crystal, space group, method, result
Ta6HfC7, Immm, DFT (r2SCAN), volume 11.3 Å³ per atom
Rb3V2O2F7, C2/c, PBE+U, formation energy -3.01 eV atom⁻¹
GeSi2N4, P21/m, PBE0@PBE, calculated smallest valence-to-conduction band gap at the same k-point 6.119 eV
LaScBr4Cl2, Pm, DFT (r2SCAN), volume 31.8 Å³ per atom